1. reaction MoO2Cl2* + H* → MoO2Cl* + HCl* on Mo(110) precovered with 5.3 H per nm², 1.12 nm² cell: r2SCAN+rVV10//rev-vdW-DF2 (remark: the same calculation in rev-vdW-DF2 missed its lab check on clean surfaces' barriers; only an estimate, as no saddle converged; the clean surface's value is doubtful) ΔETS relative to the clean surface (gas-phase reference for both) 0.40 eV
2. bond cleavage in CH3CH(CH3)OH* yielding CH3C(CH3)OH* and H* on the (0001) facet of Ru after preadsorption of 1.9 C5H4Et per nm², 1.59 nm² cell: rev-vdW-DF2 (remark: this method missed its lab check on clean surfaces' barriers; the clean surface's cell may differ in width) ΔETS relative to the clean surface (gas-phase reference for both) 0.36 eV